{"compound": "AuCeRbTe3", "space_group": "Cmcm, #63", "method": "r2SCAN+rVV10", "electron effective mass along the a axis [m₀]": 16}
{"compound": "CsCmMo2O8", "space_group": "Pccm", "method": "r2SCAN", "electron effective mass along the a axis [m₀]": 2.2, "electron effective mass along c [m₀]": 2.8, "conduction-band effective mass along b [m₀]": 43}
{"compound": "CrO4Sn", "space_group": "P2_1/c, #14", "method": "r2SCAN+U", "electron effective mass at 14° from [10−1] [m₀]": 1.2, "conduction-band effective mass along b [m₀]": 2.7, "electron effective mass at 14° from [101] [m₀]": 3.7}
{"compound": "AgC12N2H8Cl", "space_group": "C2", "method": "r2SCAN+rVV10", "electron effective mass at 19° from [10−1] [m₀]": 2.1, "conduction-band effective mass along b [m₀]": 5.0, "electron effective mass at 34° from [101] [m₀]": 5.3}
{"compound": "Mg9Si5", "space_group": "R-3c, #167", "method": "r2SCAN", "electron effective mass in the ab plane [m₀]": 0.34, "electron effective mass along c [m₀]": 0.28}
{"compound": "TlMnVBr6", "space_group": "C2", "method": "r2SCAN+U+rVV10", "effective electron mass m*_e (∥ [101]) [m₀]": 1.4, "electron effective mass at 2° from [10−1] [m₀]": 4.3, "conduction-band effective mass along b [m₀]": 6.6}
{"compound": "titanite-type CaGe2O5", "space_group": "C2/c, #15", "method": "r2SCAN", "electron effective mass at 10° from the c axis [m₀]": 0.35, "conduction-band effective mass along b [m₀]": 0.36, "m_e* at 10° from the (100) plane normal [m₀]": 0.39}
{"compound": "Cl4CsPdRb", "space_group": "Pmmm, #47", "method": "r2SCAN+rVV10", "conduction-band effective mass along b [m₀]": 0.84, "electron effective mass along c [m₀]": 1.2, "electron effective mass along the a axis [m₀]": 25}
{"compound": "EuKO4P", "space_group": "Pnma, #62", "method": "r2SCAN", "conduction-band effective mass along b [m₀]": 0.44, "electron effective mass along c [m₀]": 0.51, "electron effective mass along the a axis [m₀]": 0.54}
{"compound": "K3Se3TaTe", "space_group": "R3m, #160", "method": "r2SCAN+rVV10", "electron effective mass in the ab plane [m₀]": 1.8, "electron effective mass along c [m₀]": 0.89}
{"compound": "Na2S4SrTh", "space_group": "P2/m, #10", "method": "r2SCAN+rVV10", "electron effective mass at 2° from [101] [m₀]": 0.65, "conduction-band effective mass along b [m₀]": 0.67, "effective electron mass m*_e (∥ [10−1]) [m₀]": 2.8}
{"compound": "HfPoSe4", "space_group": "P2/m, #10", "method": "r2SCAN+rVV10", "conduction-band effective mass along b [m₀]": 0.21, "electron effective mass at 12° from the c axis [m₀]": 0.47, "m_e* at 12° from the (100) plane normal [m₀]": 1.3}
{"compound": "Al2S3", "space_group": "R-3c", "method": "r2SCAN", "electron effective mass in the ab plane [m₀]": 0.56, "electron effective mass along c [m₀]": 0.39}
{"compound": "ZnBe2Se3", "space_group": "Cc", "method": "r2SCAN", "conduction-band effective mass along b [m₀]": 0.28, "m_e* at 35° from the (100) plane normal [m₀]": 0.33, "electron effective mass at 35° from the c axis [m₀]": 0.80}
{"compound": "C8H9NO4S", "space_group": "P-1, #2", "method": "r2SCAN+rVV10", "electron effective mass along the a axis [m₀]": 2.1, "electron effective mass at 8° from [01−1] [m₀]": 23}
{"compound": "Ta3SCl7", "space_group": "Cm", "method": "r2SCAN+rVV10", "electron effective mass at 4° from the c axis [m₀]": 3.2, "conduction-band effective mass along b [m₀]": 4.0, "m_e* at 4° from the (100) plane normal [m₀]": 4.4}
{"compound": "Li4P4O8N4H4·4H2O", "space_group": "P-1, #2", "method": "r2SCAN", "m_e* (12° from [100]) [m₀]": 0.57, "electron effective mass at 20° from the normal to the ab plane [m₀]": 0.61, "electron effective mass at 20° from [01−1] [m₀]": 0.63}
{"compound": "Ba3Sb3Y", "space_group": "C2/c, #15", "method": "r2SCAN+rVV10", "electron effective mass perpendicular to the bc plane [m₀]": 0.26, "electron effective mass along c [m₀]": 0.70, "conduction-band effective mass along b [m₀]": 1.8}
{"compound": "Cl3HgNp", "space_group": "P-1, #2", "method": "r2SCAN+rVV10", "electron effective mass at 24° from [101] [m₀]": 14, "electron effective mass at 23° from [110] [m₀]": 29}
{"compound": "H4Li3Rh", "space_group": "Cmcm, #63", "method": "r2SCAN", "electron effective mass along the a axis [m₀]": 0.099, "conduction-band effective mass along b [m₀]": 0.81, "electron effective mass along c [m₀]": 1.4}
{"compound": "Sr2Ta2O7", "space_group": "Cmcm", "method": "r2SCAN", "electron effective mass along the a axis [m₀]": 0.42, "electron effective mass along c [m₀]": 1.7, "conduction-band effective mass along b [m₀]": 3.0}
{"compound": "LiMn2O4", "space_group": "C2/m", "method": "r2SCAN+U", "electron effective mass at 16° from the normal to the ab plane [m₀]": 0.83, "conduction-band effective mass along b [m₀]": 0.98, "m_e* (16° from [100]) [m₀]": 1.2}
{"compound": "ordered Zr0.5Ti0.5S2", "space_group": "P2/m, #10", "method": "r2SCAN+rVV10", "m_e* at 6° from the (100) plane normal [m₀]": 0.55, "conduction-band effective mass along b [m₀]": 0.61, "electron effective mass at 6° from the c axis [m₀]": 2.4}
{"compound": "Ag2BeSe4Si", "space_group": "I-4, #82", "method": "r2SCAN", "electron effective mass in the ab plane [m₀]": 0.18, "electron effective mass along c [m₀]": 0.18}
{"compound": "Se9Ti2", "space_group": "P-1, #2", "method": "r2SCAN+rVV10", "effective electron mass m*_e (∥ [111]) [m₀]": 0.54, "electron effective mass at 8° from [01−1] [m₀]": 4.0, "electron effective mass at 19° from [1−1−1] [m₀]": 8.7}
{"compound": "NbO(PO4)", "space_group": "Pnma", "method": "r2SCAN", "electron effective mass along the a axis [m₀]": 2.9, "electron effective mass along c [m₀]": 4.5, "conduction-band effective mass along b [m₀]": 5.4}
{"compound": "NaO8V4", "space_group": "Cm, #8", "method": "r2SCAN+U", "conduction-band effective mass along b [m₀]": 3.9, "electron effective mass at 14° from the normal to the ab plane [m₀]": 8.9, "m_e* (14° from [100]) [m₀]": 24}
{"compound": "CoO8Te3Zn", "space_group": "C2, #5", "method": "r2SCAN+U", "m_e* (3° from [100]) [m₀]": 1.7, "conduction-band effective mass along b [m₀]": 4.8, "electron effective mass at 3° from the normal to the ab plane [m₀]": 31}
{"compound": "O4Rb2TaTl", "space_group": "I-4, #82", "method": "r2SCAN", "electron effective mass in the ab plane [m₀]": 1.5, "electron effective mass along c [m₀]": 0.55}
{"compound": "Ca3InAs3", "space_group": "Pnma", "method": "r2SCAN+rVV10", "conduction-band effective mass along b [m₀]": 0.15, "electron effective mass along the a axis [m₀]": 0.51, "electron effective mass along c [m₀]": 2.8}
{"compound": "CuInS5Sb2", "space_group": "Cmc2_1, #36", "method": "r2SCAN", "electron effective mass along the a axis [m₀]": 0.16, "conduction-band effective mass along b [m₀]": 0.48, "electron effective mass along c [m₀]": 0.63}
{"compound": "BaBr2F8", "space_group": "I-4, #82", "method": "r2SCAN", "electron effective mass in the ab plane [m₀]": 7.0, "electron effective mass along c [m₀]": 8.0}